DFT results

[vdW-DF-C09] IrPtAgAl [P4mm]: density of electronic states g(E) within roughly 0.2 eV on either side of the Fermi level = 0.661 states/eV per atom, mean magnitude of the group velocity on the Fermi surface = 4.699 10⁵ m/s
[r2SCAN+rVV10] CrMoN2 [Pmm2]: density of electronic states g(E) within roughly 0.2 eV on either side of the Fermi level = 0.625 states/eV per atom, mean magnitude of the group velocity on the Fermi surface = 3.525 10⁵ m/s
[DFT (PBE)] HfVSe4, sheet, +1% uniaxial strain along a shortest lattice vector: density of electronic states g(E) within roughly 0.2 eV on either side of the Fermi level = 0.442 states/eV per atom, spin polarization near the Fermi level = 77.04 %, largest local spin magnetic moment μ_spin = 1.208 μB
[LDA (VWN)] RuNi3 [Pmmn]: density of electronic states g(E) within roughly 0.2 eV on either side of the Fermi level = 1.786 states/eV per atom
[DFT (PBEsol)] La2RuAlO6 [P4/mmm], P = 6 GPa: density of electronic states g(E) within roughly 0.2 eV on either side of the Fermi level = 0.341 states/eV per atom
[DFT (PBEsol)] Zr2Fe4SnC [P4/mmm] (remark: doubtful: the average over energy may be far from the value at the Fermi level itself, and can even change the other way): density of electronic states g(E) within roughly 0.2 eV on either side of the Fermi level = 0.287 states/eV per atom
[DFT (PBEsol)] RuNiCo2 [P4/mmm]: density of electronic states g(E) within roughly 0.2 eV on either side of the Fermi level = 1.398 states/eV per atom, mean magnitude of the group velocity on the Fermi surface = 2.747 10⁵ m/s, spin polarization near the Fermi level = 5.45 %, largest local spin magnetic moment μ_spin = 1.216 μB, ħω_p (directional average) = 6.159 eV, intraband plasma frequency ω_p (E ∥ ab) = 6.157 eV
[DFT (PBEsol)] TiPt2Pd [P4mm] (remark: doubtful): density of electronic states g(E) within roughly 0.2 eV on either side of the Fermi level = 1.093 states/eV per atom
[GFN1-xTB (tight binding)] ScB3P4 [R3m], P = 3 GPa: density of electronic states g(E) within roughly 0.2 eV on either side of the Fermi level = 1.168 states/eV per atom
[DFT (PBEsol)] SrSi2 [P6/mmm] (remark: doubtful): density of electronic states g(E) within roughly 0.2 eV on either side of the Fermi level = 0.544 states/eV per atom
[DFT (r2SCAN)] LuSnPBr [R3m], -0.75% uniaxial strain along [0001]: density of electronic states g(E) within roughly 0.2 eV on either side of the Fermi level = 0.530 states/eV per atom, mean magnitude of the group velocity on the Fermi surface = 2.603 10⁵ m/s
[vdW-DF-cx] TiNbRu4IrAl3 [Amm2], (100) biaxial strain, ε = -0.75% (remark: doubtful): density of electronic states g(E) within roughly 0.2 eV on either side of the Fermi level = 0.395 states/eV per atom